Q: What does r²SCAN give for wurtzite SiGe (P63mc) (-2.25% uniaxial strain along [1-100])?
A: The elastic strain energy is 5.714 meV/atom and the uniaxial stress (tension positive) is -3.798 GPa.

Q: What does PET-OMAD-S+D3(BJ) (machine-learned potential) give for In5P2As2Sb (Imm2) (+3% biaxial strain in the (001) plane)?
A: The elastic strain energy is 9.475 meV/atom and the avg. in-plane stress (+ = tension) is 1.757 GPa.

Q: What does PET-MAD-S 1.6 (machine-learned potential) give for tetragonal Ba122 ((001) biaxial strain, ε = -1.5%)?
A: The elastic strain energy is 3.640 meV/atom and the avg. in-plane stress (+ = tension) is -1.964 GPa.

Task: estimate the PBE+D3(BJ) result for Sb2S3 (R-3m) (+2.4% biaxial strain in the (0001) plane, other dimensions held).
Answer: elastic strain energy 10.40 meV/atom and avg. in-plane stress (+ = tension) 2.832 GPa

Q: What does r²SCAN give for ordered W0.5Mo0.5O3 (P4cc) ((100) biaxial strain, ε = -1%)?
A: The elastic strain energy is 1.435 meV/atom and the avg. in-plane stress (+ = tension) is -1.750 GPa.

Task: estimate the PBEsol result for anatase TiO2 (I41/amd) (+2.4% uniaxial strain along [001], other dimensions held).
Answer: elastic strain energy 3.763 meV/atom and uniaxial stress (tension positive) 4.569 GPa

Q: What does PET-OMat-S (machine-learned potential) give for tungsten molybdenum oxide (W2MoO9) (P-3m1) ((0001) biaxial strain, ε = +1%)?
A: The elastic strain energy is 2.611 meV/atom and the avg. in-plane stress (+ = tension) is 2.973 GPa.

Q: What does PBE give for BaSrCaMgSi2O8 (P3m1) (+3% axial strain along [0001] at fixed cross-section)?
A: The elastic strain energy is 7.310 meV/atom and the uniaxial stress (tension positive) is 5.893 GPa.

Task: estimate the PBE+D3 result for Cu2O (Pn-3m) (-1.5% uniaxial strain along [111]).
Answer: elastic strain energy 0.125 meV/atom and uniaxial stress (tension positive) -0.139 GPa

Q: What does PET-OMat-S (machine-learned potential) give for InGa3Sb4 (P3m1) (+3% biaxial strain in the (0001) plane, other dimensions held)?
A: The elastic strain energy is 16.61 meV/atom and the avg. in-plane stress (+ = tension) is 2.608 GPa.

Task: estimate the PET-OMat-S (machine-learned potential) result for AlCoPtNi (Pmmm) (-2% uniaxial strain along [001]).
Answer: elastic strain energy 2.013 meV/atom and uniaxial stress (tension positive) -2.519 GPa

Task: estimate the PBE+D3(BJ) result for ordered Cd0.5Hg0.5Se (P-4m2) ((001) biaxial strain, ε = +1%).
Answer: elastic strain energy 0.434 meV/atom and avg. in-plane stress (+ = tension) 0.301 GPa

Task: estimate the MACE-MPA-0 (machine-learned potential) result for calcium silver oxide (CaAgO2) (Cmme) (+2.4% axial strain along [001] at fixed cross-section).
Answer: elastic strain energy 2.979 meV/atom and uniaxial stress (tension positive) 2.825 GPa

Task: estimate the PET-OMat-S (machine-learned potential) result for ordered Zr0.5Ti0.5GeSi (C2) ((001) biaxial strain, ε = +2%).
Answer: elastic strain energy 9.020 meV/atom and avg. in-plane stress (+ = tension) 4.220 GPa

Q: What does MACE-MPA-0 (machine-learned potential) give for Ti3NiSi4 (Pm) (+1.5% uniaxial strain along [001], other dimensions held)?
A: The elastic strain energy is 1.657 meV/atom and the uniaxial stress (tension positive) is 2.496 GPa.

Task: estimate the PET-OMAD-S (machine-learned potential) result for a nanosheet of Hf3Se5Te (uniaxial strain ε_xx = +0.8%, x ∥ shortest lattice vector).
Answer: elastic strain energy 0.437 meV/atom and uniaxial stress (tension positive) 0.443 N/m

Q: What does MACE-MPA-0 (machine-learned potential) give for SrAg4PbO4 (C2) (+3% biaxial strain in the (010) plane)?
A: The elastic strain energy is 8.028 meV/atom and the avg. in-plane stress (+ = tension) is 2.265 GPa.

Q: What does revTPSS give for skutterudite rhodium triantimonide ((001) biaxial strain, ε = -1.2%)?
A: The elastic strain energy is 4.894 meV/atom and the avg. in-plane stress (+ = tension) is -2.696 GPa.

Q: What does PET-OMat-S (machine-learned potential) give for chromium manganese gallium nitride (CrMn2GaN) (P4/mmm) (-3% biaxial strain in (001), no Poisson relaxation)?
A: The elastic strain energy is 28.85 meV/atom and the avg. in-plane stress (+ = tension) is -16.26 GPa.

Task: estimate the r2SCAN+D3(BJ) result for molybdenum tin silicide (MoSnSi) (P3212) ((0001) biaxial strain, ε = -1%).
Answer: elastic strain energy 3.406 meV/atom and avg. in-plane stress (+ = tension) -3.457 GPa

Q: What does PBEsol give for ordered W0.75Mo0.25 (P2/m) (uniaxially strained by -0.75% along [100]) (remark: doubtful)?
A: The elastic strain energy is 1.192 meV/atom.

Task: estimate the PET-OMAD-S (machine-learned potential) result for zinc-blende boron phosphide ((111) biaxial strain, ε = -4.5%).
Answer: elastic strain energy 64.45 meV/atom and avg. in-plane stress (+ = tension) -21.38 GPa

Task: estimate the MACE-MPA-0 (machine-learned potential) result for intermetallic Y2Zr3Al3 (Amm2) ((010) biaxial strain, ε = -1%) (remark: doubtful: it relaxed to a cell whose proportions differ from the given one's by over 8%).
Answer: elastic strain energy 0.461 meV/atom and avg. in-plane stress (+ = tension) -0.346 GPa

Task: estimate the r²SCAN result for magnesium lanthanum tungsten oxide (MgLa2WO6) (R-3) (+3.6% biaxial strain in (11-20), no Poisson relaxation).
Answer: elastic strain energy 33.73 meV/atom and avg. in-plane stress (+ = tension) 11.19 GPa

Q: What does MACE-MPA-0 (machine-learned potential) give for intermetallic FeNiCdZn (Pmm2) ((001) biaxial strain, ε = -1.2%)?
A: The elastic strain energy is 1.975 meV/atom and the avg. in-plane stress (+ = tension) is -1.830 GPa.

Task: estimate the PET-MAD-S 1.6 (machine-learned potential) result for vanadium tantalum carbide (VTaC2) (R-3m) ((0001) biaxial strain, ε = +0.5%).
Answer: elastic strain energy 0.633 meV/atom and avg. in-plane stress (+ = tension) 2.075 GPa

Task: estimate the PBE result for ordered Sc0.5In0.5N (R-3m) ((0001) biaxial strain, ε = +1.2%).
Answer: elastic strain energy 4.437 meV/atom and avg. in-plane stress (+ = tension) 4.679 GPa

Task: estimate the SevenNet-0 (machine-learned potential) result for dolomite-type BaB2TiO6 (uniaxially strained by +3% along [0001]).
Answer: elastic strain energy 2.116 meV/atom and uniaxial stress (tension positive) 1.795 GPa

Q: What does PET-OMAD-S (machine-learned potential) give for intermetallic MgBi (P-6m2) ((0001) biaxial strain, ε = -1%)?
A: The elastic strain energy is 0.398 meV/atom and the avg. in-plane stress (+ = tension) is -0.220 GPa.

Q: What does GFN1-xTB (tight binding) give for Si2CGe (I-42d) (+2% biaxial strain in (001), no Poisson relaxation)?
A: The elastic strain energy is 10.97 meV/atom and the avg. in-plane stress (+ = tension) is 5.237 GPa.

Task: estimate the PET-OMat-S (machine-learned potential) result for cubic Ba2BiTaO6 (+2% axial strain along [001] at fixed cross-section).
Answer: elastic strain energy 4.681 meV/atom and uniaxial stress (tension positive) 4.391 GPa

Q: What does PBE give for tungsten molybdenum silicide (W2MoSi6) (C222) ((100) biaxial strain, ε = +1.6%)?
A: The elastic strain energy is 10.26 meV/atom and the avg. in-plane stress (+ = tension) is 7.385 GPa.